formula & space group & system & functional & result \\
\hline
tetragonal SrCoZnGa₂ & P4/mmm, #123 & - & revTPSS & spectral reflectance at 589 nm 52.31 %; index of refraction at 589 nm 4.177; optical constant k at λ = 589 nm 2.870; index of refraction at 193 nm 1.071; optical constant k at λ = 193 nm 1.976 \\
tetragonal WO₃ & P4/nmm, #129 & +0.75% shear, axes [001] and [100] & GAM & strain energy 0.068 meV per atom; shear stress τ 0.311 GPa \\
monoclinic TiMo₃Se₆Te₂ & Cm, #8 & - & r²SCAN+D3(BJ) & theoretical density 6.667 g/cm³; mean nearest-neighbour distance 2.554 Å; cell parameter a 27.49 Å; b lattice parameter 3.342 Å; unit cell dimension c 5.904 Å; cell angle beta (conventional cell) 102.1 degrees \\
In3GaAs2Sb2 & Pmm2 & -0.5% uniaxial strain along [010] & DFT (r2SCAN) & calculated band gap 0.00 eV \\